Computed values

Calculations on MgBe2H6 [Ibam] with HSE yield a calculated Eg^dir of 6.16 eV.
With r2SCAN+DMFT at 600 K with a fixed double counting, we obtain for Mn3Fe5 [Cmmm] a magnetic-ion contribution to the states at the poorer edge of the DMFT gap (0 if there is no gap or a wide band sets it) of 0.00 %.
With r²SCAN, we obtain for Y3AlN2 [P63/mmc] a density of 4.84 g/cm^3, a formation energy ΔEcp relative to the most competing phases of 121 meV/atom, an atomization energy per atom of 5.61 eV atom⁻¹ and a density of states at the Fermi level of 0.34 per eV per atom.
Calculations on AgCuCdSiTe4 [I-4] with the RPA on the volume (on r2SCAN's orbitals) yield a RPA equilibrium volume of 29.35 Å³ per atom.
With r²SCAN, we obtain for the (103) surface of Th3Bi2N2 [I4/mmm] a WF of 3.16 eV.
With r²SCAN, we obtain for MnNb2O6 [Pbcn] a shear modulus μ of 66 GPa and a modulus of elasticity of 171 GPa.
Calculations on YPtGa [Pnma] with r²SCAN yield a calculated E_gap of 0.00 eV.
Calculations on the (11-20) surface of Nd2Mn3Cu9As7 [P-6] with r²SCAN yield a surface energy γ of 0.97 J m-2.
With r²SCAN, we obtain for SrAl4O7 [C2/c] a shear modulus μ of 53 GPa and a modulus of elasticity of 137 GPa.
With r2SCAN+U, we obtain for CuMn2O5 [C2/c] a density of 5.44 g/cm^3 and a formation energy ΔEcp relative to the most competing phases of 82 meV/atom.
With HSE, we obtain for SrCoRuO5 [P21/c] a magnetic moment per atom of 0.00 Bohr magnetons per atom.
Calculations on Fe4(PO4)3 [Cc] with PBEsol+DMFT at 600 K, paramagnetic yield a maximum instantaneous local moment along a single axis (DMFT) of 4.85 μ_B and a largest long-lived local moment of the paramagnet along a single axis from dynamical mean-field theory of 4.83 μ_B.